| Formula | Symmetry | Method | Remark | Mixing energy relative to Hf3Zr3GeSi2 and Nb3Zr3GeSi2 in the P-62m structure [meV per atom] |
|---|---|---|---|---|
| Hf2NbZr3GeSi2 | Amm2 | hybrid DFT (HSE06) | doubtful: the cell and its end members may not have kept one structure | -14.01 |